FeTiRuO₆ (#4) by r²SCAN+U → magnetization M 0.00 μB/atom
PtRhO₄ (#65) by r²SCAN (remark: the magnetic order is undecided) → magnetization M 0.15 μB/atom
Rb₃CrCl₅ (#15) by r²SCAN+U+rVV10 (remark: the magnetic order is undecided) → magnetization M 0.44 μB/atom
GeSb₄Te₄ (#164) by r²SCAN+rVV10 → magnetization M 0.00 μB/atom
VTeS (#11) by r²SCAN (remark: the magnetic order is undecided) → magnetization M 0.00 μB/atom
PbVF₆ (#225) by r²SCAN+U (remark: the magnetic order is undecided) → magnetization M 0.12 μB/atom
La₄C₂I₅ (#12) by r²SCAN+rVV10 → magnetization M 0.00 μB/atom
ordered HfI₀.₅Br₁.₅ (#31) by r²SCAN+rVV10 → magnetization M 0.00 μB/atom